formula  space group  functional  remark  ΔE_mix vs. P4/mmm Ti₃Fe₂Pd and P4/mmm Nb₃Fe₂Pd [meV/atom]
Fe₂NbPdTi₂  I4/mmm, tetragonal  GAM  doubtful: the cells may be in different spin or electronic states, so their differences needn't come from the stated change  21.96
Fe₂Nb₂PdTi  I4mm, tetragonal  HSEsol  doubtful: the cells may be in different spin or electronic states, so their differences needn't come from the stated change  111.6